Calculated properties

When the reaction Ru(tmm)(CO)3 → Ru(tmm)(CO)2* + CO (Ru(tmm)(CO)3 = tricarbonyl(trimethylenemethane)ruthenium) at a full inhibitor layer of butyl(dimethylamino)dimethylsilane (bound by SiMe2(nBu)(NMe2) + H* → SiC6H15* + C2H7N; 0.7 per nm²) on methylated a-SiO2 (SiOCH model) with 2.8 Si-CH3 and 1.4 OH per nm² (supercell area of 1.45 nm²) is calculated with ωB97M-V//r²SCAN+rVV10 (remark: not checked against measurements; from a constrained structure, not a true saddle; one patch of a glass that a learned potential made; the slab may have a lower form), the transition-state energy (relative to the separated reactants) is 1.07 eV, the activation barrier (from the adsorbed state) is 1.77 eV and the shift of the transition-state energy by the inhibitor (inhibited less uninhibited surface, each at its best site) is -0.05 eV.